Computed values

O$_{2}$Sn (space group Pna2$_{1}$, orthorhombic); PBE; formation energy per atom -1.31 eV atom⁻¹ [experimental value: O2Sn (tetragonal, P42/mnm): formation enthalpy -577.6 kJ/mol (298.15 K)]
AgCu$_{2}$Pt (space group R-3m, rhombohedral); rSCAN (remark: doubtful: it includes the strain energy of another functional's geometry); formation energy per atom -0.02 eV atom⁻¹
Hf5NbC6 (space group C2/m); PBE; formation energy per atom -0.96 eV atom⁻¹
Re₄S₃Se₅ (space group No. 8); LDA (remark: doubtful: it includes the strain energy of another functional's geometry); formation energy per atom -0.36 eV atom⁻¹
LiBeN (space group P21/c); vdW-DF2 (remark: doubtful: it includes the strain energy of another functional's geometry); formation energy per atom -1.12 eV atom⁻¹
FeTe (space group F-43m); SevenNet-0 (machine-learned potential) (remark: not the ground state); formation energy per atom 0.22 eV atom⁻¹
ordered MoS$_{0.5}$Se$_{1.5}$ (space group P3m1, trigonal); LDA (remark: doubtful: it includes the strain energy of another functional's geometry); formation energy per atom -0.85 eV atom⁻¹
Al$_{3}$CuIrPt (space group Pmmm, orthorhombic); PET-OMAD-S (machine-learned potential); formation energy per atom -0.43 eV atom⁻¹
ZrTe (space group P-6m2); SevenNet-l3i5 (machine-learned potential); formation energy per atom -0.86 eV atom⁻¹
Co$_{2}$Pd (space group P4/mmm, tetragonal); MACE-MPA-0 (machine-learned potential); formation energy per atom 0.73 eV atom⁻¹
N$_{2}$TaV (space group P-6, hexagonal); TPSS (remark: doubtful: it includes the strain energy of another functional's geometry); formation energy per atom -1.06 eV atom⁻¹
ZrCu2Ag (space group Fm-3m); LDA (remark: doubtful: it includes the strain energy of another functional's geometry); formation energy per atom -0.08 eV atom⁻¹
Rb5Hg3 (space group P3m1); PET-OMAD-S (machine-learned potential); formation energy per atom -0.08 eV atom⁻¹
KO$_{6}$ScTi$_{2}$ (space group Amm2, orthorhombic); TPSS (remark: doubtful: it includes the strain energy of another functional's geometry); formation energy per atom -2.91 eV atom⁻¹
B$_{2}$DyLaNi$_{8}$ (space group P6/mmm, hexagonal); PBE; formation energy per atom -0.48 eV atom⁻¹
AgFOPb (space group P4/nmm, tetragonal); SevenNet-l3i5 (machine-learned potential); formation energy per atom -1.00 eV atom⁻¹
LaLi$_{3}$ (space group Fm-3m, cubic); SCAN; formation energy per atom 0.19 eV atom⁻¹
Li$_{4}$P$_{2}$Sr (space group R-3m, rhombohedral); PBEsol; formation energy per atom -0.85 eV atom⁻¹
Ge$_{5}$Se$_{7}$Sn$_{3}$Te (space group Pm, monoclinic); PBE+D2 (remark: doubtful: it includes the strain energy of another functional's geometry); formation energy per atom -0.32 eV atom⁻¹
LaNO$_{2}$Zr (space group Pmma, orthorhombic); MS2 (remark: doubtful: it includes the strain energy of another functional's geometry); formation energy per atom -2.81 eV atom⁻¹
ilmenite-type MnSnO3 (space group R-3); r²SCAN; formation energy per atom -1.92 eV atom⁻¹
GeHfO$_{6}$Si (space group P2, monoclinic); r²SCAN; formation energy per atom -2.77 eV atom⁻¹
Co$_{6}$Ga$_{6}$Pr (space group Immm, orthorhombic); PBE; formation energy per atom -0.28 eV atom⁻¹
Na2TaNbO6 (space group R3); LDA (remark: doubtful: it includes the strain energy of another functional's geometry); formation energy per atom -2.89 eV atom⁻¹
ordered Si$_{0.125}$Ge$_{0.875}$ (space group Amm2, orthorhombic); r²SCAN; formation energy per atom 0.11 eV atom⁻¹
Ga$_{3}$O$_{6}$Sc (space group Cm, monoclinic); MACE-MPA-0 (machine-learned potential); formation energy per atom -2.43 eV atom⁻¹
Ge$_{4}$SeSnTe$_{4}$ (space group Cm, monoclinic); AM05 (remark: doubtful: it includes the strain energy of another functional's geometry); formation energy per atom -0.14 eV atom⁻¹
S$_{4}$Se$_{3}$Zn$_{7}$ (space group R3m, rhombohedral), R3m order with 43% unlike pairs; r²SCAN; formation energy per atom -0.91 eV atom⁻¹
CoFe2O4 (space group F-43m); PBE; formation energy per atom -1.07 eV atom⁻¹ [experimental value: CoFe2O4 (Fd-3m): formation enthalpy -1089 kJ/mol, or -1.6119 eV/atom (298 K)]
NbO$_{8}$TiV$_{2}$ (space group Cmm2, orthorhombic); PBE; formation energy per atom -2.57 eV atom⁻¹
CaO$_{6}$PbTi$_{2}$ (space group P4/mmm, tetragonal); r²SCAN (remark: doubtful: it includes the strain energy of another functional's geometry); formation energy per atom -2.99 eV atom⁻¹
Mg$_{2}$O$_{6}$SiSn (space group R3, rhombohedral); SevenNet-0+D3(BJ) (machine-learned potential); formation energy per atom -2.50 eV atom⁻¹